Task: estimate the DFT (PBEsol) result for SbNiCl$_6$ [#148] (external pressure of 3 GPa).
Answer: volume 20.8 Å³ per atom